DFT results

phonons at Γ and the response to a field (r2SCAN) predicts that alpha-GeTe (R3m) (temperature: 600, bands: hse06, carriers: electrons, doping: 19) has an AMSET input static dielectric constant ε0 of 59.1 and an effective POP energy of 20 meV.

hybrid DFT (HSE06) predicts that KTlBaZn2Si2Te8 (No. 16) has an average volume per atom of 33.4 Å^3/atom.

DFT (r2SCAN) predicts that Nb3W (P4/mmm) has a magnetization M of 0.00 μB/atom.

the Boltzmann equation for a metal (on r2SCAN's electron-phonon coupling, with PBEsol's spin-orbit correction) gives fluorite-type PtSn2 (Fm-3m) (spin-orbit: if heavy) a ρph(300 K) from r2SCAN with any SOC correction of 14.53 micro-ohm cm, an electrical resistivity due to phonon scattering at 300 K in the direction of highest conductivity (r²SCAN plus any spin-orbit coupling correction) of 14.53 micro-ohm cm, a ratio of worst-direction to best-direction resistivity in r2SCAN, after any SOC correction of 1.00, an electronic mean free path ℓ at T = 300 K from r²SCAN, with any spin–orbit coupling correction included of 11.7 nm, a τ_Drude(300 K) of 11.5 fs and a r2SCAN resistivity of a square wire of width 8 nm at 300 K, including any spin-orbit correction of 26.8 micro-ohm cm.

r2SCAN+U gives tungstic oxide (WO3) (No. 176) (temperature: 300) a r2SCAN+U BTE mean phonon thermal conductivity at 300 K neglecting phonon-isotope scattering of 6.16 W/m·K, a Γ_4ph/Γ_total of heat-carrying phonons at 300 K (r2SCAN+U, BTE) of 13.8 % and a r2SCAN+U BTE phonon MFP at 50% thermal conductivity accumulation at 300 K of 54.5 nm.

DFT (r2SCAN) gives Tl2ZrTa2WO11 (No. 2) a density ρ of 9.27 g/cm3, a ΔE vs. competing phases of 37 meV per atom and an atomization energy per atom of 6.48 eV atom⁻¹.

r2SCAN+rVV10 gives Mg2SnO4 (Cmmm) (temperature: 300) a c-axis phonon thermal conductivity κph at T = 300 K (Boltzmann transport equation, r²SCAN meta-GGA) of 13.44 W/m·K.

r2SCAN+D4 with the gap of G0W0 from r2SCAN, with independent particles predicts that Li4Ag2PoTe2 (No. 164) (gap: G0W0, wavelength: 248, period: 100, width: 30, height: 150) has a real part of the film's complex refractive index at 248 nm of 2.88 and a thin-film extinction coefficient (k) at λ = 248 nm of 1.64.

strained cells' stresses (r2SCAN) predicts that Cu2WO4 (No. 2) has a longitudinal modulus CL as entered in AMSET of 94 GPa.

DFT (r2SCAN) predicts that MoTc4BeSi2 (No. 140) has a modulus of rigidity (G) of 120 GPa and a tensile modulus of 314 GPa.

DFT (r2SCAN) predicts that the (213) surface of Hf3Au4Sn4 (I-42m) (remark: may be polar) has a surface energy of 1.43 J/m2.

DFT (r2SCAN) gives Sc2GeAsO2 (P21/m) a magnetization M of 0.00 μB/atom.